Computed values

According to GGA-PBEsol, selenium on the sulfur site (SeS) (site 3 of 3) in La3CuSiS7 [P63] (1 in every 28 substituted) has a calculated largest energy gap near the Fermi level of 1.626 eV and a calculated E_LUMO − E_HOMO of 1.626 eV.

At the r2SCAN+SOC level, Ba2Au2Sn [Immm] (remark: doubtful: it includes the strain energy of another functional's geometry) shows a formation enthalpy of -0.79 eV per atom.

At the WC level, the (10-10) surface of InSbTe2 [R-3m] (6.4 Å film) shows an ionization energy of 4.54 eV.

At the HSE level, Cl substituting for S in Mg3ZnS4 [P-43m] (1 in 16) shows a calculated largest energy gap near the Fermi level of 3.877 eV and a calculated E_LUMO − E_HOMO of 0.000 eV.

At the vdW-DF-C09 level, the (010) surface plane of BaYCuSe3 [P21/m] (8.2 Å thick film) shows an ionization energy of 4.52 eV.

According to GGA-PBEsol, the (110) surface plane of Sc2RuNi [Fm-3m] (8.9 Å thick film) has a specific surface energy of 1.88 J/m².

According to WC, a (0001)-oriented film of VSn2 (thickness ≈ 7 Å, Pb substituted for the outermost Sn) has a net spin moment of 0.96 μB/atom.

According to HSE, a (10-10)-oriented film of Mo2GaC (thickness ≈ 8 Å, Al substituted for the outermost Ga) has a near-Fermi-level density of states (DOS, window half-width ≈ 0.2 eV) of 0.536 states/eV per atom.

At the HSE level, CaMg5AlIn [C2/c] shows a formation enthalpy of -0.12 eV per atom.

At the GGA-PBEsol level, the (001) surface plane of Bi3GaO6 [P21/c] (16.2 Å thick film) shows an average nearest-neighbour interatomic distance of 2.072 Å, a film thickness measured between the outermost atomic centers of 15.45 Å and a separation of the closest pair of atoms of 1.894 Å.

At the r²SCAN level, Cu5Ge [C2/m] shows a length of lattice vector a of 8.098 Å, a lattice parameter b of 3.687 Å and a lattice constant c of 5.123 Å.

According to PBEsol+DMFT, the (001) surface of NiPt [I41/amd] (9.5 Å film) has a long-time d-shell moment in the paramagnet (maximum over sites) of 0.452 μB, a maximum short-time (τ = 0) d-shell moment of 1.069 μB and a quasiparticle mass renormalization of 1.740.